| Crystal | Symmetry | Case | Theory | Calculated smallest direct gap [eV] |
|---|---|---|---|---|
| trigonal KAlMo$_2$O$_8$ | P-3m1 | - | HSE06@PBE | 5.670 |
| tetragonal LiScO$_2$ | P4$_1$2$_1$2 | (001) surface plane, t$_{film}$ = 9.9 Å | DFT-HSE06 | 4.599 |